1. TiSi3C4 (#156): r2SCAN meta-GGA orientationally averaged effective hole mass (harmonic average) 0.700 m_0
2. Sr2AsCl (#166): r2SCAN meta-GGA orientationally averaged effective hole mass (harmonic average) 0.709 m_0
3. ScGaAlN3 (#156): mBJ orientationally averaged effective hole mass (harmonic average) 0.808 m_0
4. Ga3BP4 (#160): DFT (PBEsol) orientationally averaged effective hole mass (harmonic average) 0.230 m_0, Voigt–Reuss–Hill shear modulus 59.96 GPa, Young's modulus E in the Hill approximation 148.8 GPa, elastic tensor component C11 173.6 GPa, elastic tensor component C12 54.77 GPa
5. CsK2Br3 (#164): DFT-LDA orientationally averaged effective hole mass (harmonic average) 1.418 m_0
6. Ba4P2IBr (#10): PBEsol+D3 (remark: doubtful) orientationally averaged effective hole mass (harmonic average) 1.191 m_0
7. CaHfIrAl (#216): BEEF-vdW (remark: doubtful) orientationally averaged effective hole mass (harmonic average) 0.698 m_0
8. MgBeSi2As4 (#82): PBEsol+D3 orientationally averaged effective hole mass (harmonic average) 0.255 m_0
9. Cs2NaLi3F6 (#5): r2SCAN meta-GGA (remark: doubtful) orientationally averaged effective hole mass (harmonic average) 1.807 m_0
10. Rb2PbI4 (#12): DFT (PBEsol) orientationally averaged effective hole mass (harmonic average) 1.222 m_0, Voigt–Reuss–Hill shear modulus 6.27 GPa, Young's modulus E in the Hill approximation 16.06 GPa, Poisson's ratio (Hill) 0.280, polycrystalline longitudinal sound velocity 2.068 km/s
11. Sn2AsPS6 (#146): mBEEF orientationally averaged effective hole mass (harmonic average) 0.878 m_0
12. BeGePAs (#9): HSEsol+SOC orientationally averaged effective hole mass (harmonic average) 0.224 m_0, Voigt–Reuss–Hill shear modulus 66.18 GPa, Young's modulus E in the Hill approximation 159.1 GPa, Poisson's ratio (Hill) 0.202, polycrystalline longitudinal sound velocity 6.428 km/s, transverse elastic wave velocity in the polycrystal 3.927 km/s
13. Ag4TiS4 (I-42m): DFT (PBEsol) orientationally averaged effective hole mass (harmonic average) 1.193 m_0, Voigt–Reuss–Hill shear modulus 14.66 GPa, Young's modulus E in the Hill approximation 40.51 GPa, elastic tensor component C11 100.1 GPa, elastic tensor component C12 54.00 GPa, elastic tensor component C13 45.29 GPa
14. MgCd3SeS3 (#38): GLLB-SC orientationally averaged effective hole mass (harmonic average) 0.439 m_0
15. TeAsI (#156): r2SCAN+rVV10 orientationally averaged effective hole mass (harmonic average) 0.505 m_0
16. RbKAuP (#11): r2SCAN meta-GGA orientationally averaged effective hole mass (harmonic average) 1.641 m_0
17. BiGaSO6 (P312): optB86b-vdW orientationally averaged effective hole mass (harmonic average) 0.648 m_0
18. YScAs2O8 (I-4m2): DFT (PBEsol) orientationally averaged effective hole mass (harmonic average) 2.673 m_0, Voigt–Reuss–Hill shear modulus 63.00 GPa, Young's modulus E in the Hill approximation 164.7 GPa, elastic tensor component C11 241.9 GPa, elastic tensor component C12 48.33 GPa, elastic tensor component C13 101.1 GPa
19. InSiTe3 (C2/m): r2SCAN+rVV10 orientationally averaged effective hole mass (harmonic average) 0.415 m_0
20. FrNa4Br5 (#71): HSE06 hybrid DFT (remark: doubtful) orientationally averaged effective hole mass (harmonic average) 0.866 m_0
21. RbScSe2 (#164): DFT (PBEsol) orientationally averaged effective hole mass (harmonic average) 0.361 m_0, Voigt–Reuss–Hill shear modulus 24.94 GPa, Young's modulus E in the Hill approximation 62.63 GPa, elastic tensor component C11 76.12 GPa, elastic tensor component C12 25.91 GPa
22. NaGeSb (#160): r2SCAN meta-GGA (remark: doubtful: the gap is so narrow that the bands may be inverted) orientationally averaged effective hole mass (harmonic average) 0.282 m_0
23. Cd2PbO4 (#12): MVS orientationally averaged effective hole mass (harmonic average) 1.433 m_0
24. RbCdLaF6 (P312): DFT (PBEsol) (remark: doubtful) orientationally averaged effective hole mass (harmonic average) 6.477 m_0
25. CsMgAgTe2 (#119): DFT-LDA orientationally averaged effective hole mass (harmonic average) 0.412 m_0
26. Li2AgPSe2S2 (#42): r2SCAN meta-GGA orientationally averaged effective hole mass (harmonic average) 0.989 m_0, highest phonon frequency at q = 0 for the cell used in the calculation 508.3 cm^-1, mixing enthalpy with respect to I-42m Li2AgPS4 and I-42m Li2AgPSe4 4.797 meV atom⁻¹
27. Fr2Na3ICl4 (#8): r2SCAN meta-GGA (remark: doubtful) orientationally averaged effective hole mass (harmonic average) 1.731 m_0
28. Cs3SeO4H (#215): AM05 orientationally averaged effective hole mass (harmonic average) 0.620 m_0, Voigt–Reuss–Hill shear modulus 9.33 GPa, Young's modulus E in the Hill approximation 23.63 GPa, elastic tensor component C11 28.76 GPa, elastic tensor component C12 10.94 GPa
29. Ca4N2HBr (#166): TASK (remark: doubtful) orientationally averaged effective hole mass (harmonic average) 3.361 m_0
30. BiSbS2F2 (#31): rVV10 orientationally averaged effective hole mass (harmonic average) 0.790 m_0, highest phonon frequency at q = 0 for the cell used in the calculation 322.1 cm^-1
31. TaMnCoAl (#216): mTASK orientationally averaged effective hole mass (harmonic average) 0.669 m_0
32. RbCsSc2Se4 (#187): mTASK orientationally averaged effective hole mass (harmonic average) 0.584 m_0